r2SCAN+rVV10 predicts that KGaTe2 [Cc] has a net moment of 0.0 μB/atom.
r2SCAN+rVV10 predicts that the (010) surface of Cd4In8Sn4AsP15 [Cm] has a surface energy of 0.8 J/m2.
DFT (r2SCAN) predicts that Ru5Ta3 [Pbam, #55] has a bulk modulus of 276 GPa.
DFT (r2SCAN) gives Al3Ga2Sr4Ge18 [P23, #195] a net moment of 0.0 μB/atom.
r2SCAN+U gives NiSnSi2O7 [C2] (temperature: 300) (remark: without scattering by spins) a lattice thermal conductivity in its best direction at 300 K by the Boltzmann equation in r2SCAN+U of 3.83 W/(m K), a mean lattice thermal conductivity with one isotope of each element at 300 K by the Boltzmann equation in r2SCAN+U of 3.25 W/(m K), a lattice thermal conductivity along a at 300 K by the Boltzmann equation in r2SCAN+U of 2.86 W/(m K), a lattice thermal conductivity along b at 300 K by the Boltzmann equation in r2SCAN+U of 3.00 W/(m K) and a lattice thermal conductivity along c at 300 K by the Boltzmann equation in r2SCAN+U of 3.74 W/(m K).
DFT (r2SCAN) predicts that FeSi-type MnSi (110) has a work function of 4.9 eV.
DFT (PBEsol) predicts that Ga3Pt2 [P63/mmc, #194] has an energy of formation of -0.6 eV/atom.
r2SCAN+rVV10 gives AuTaO3 [R3c] a density of 11.71 g/cm³, an energy above competing phases of 301 meV/atom and a cohesive energy of 6.06 eV/atom.